Simulation summary

tetragonal Os$_3$Ti$_2$Sc (P4/mmm)
functional: GGA-PBEsol
bulk modulus K: 233 GPa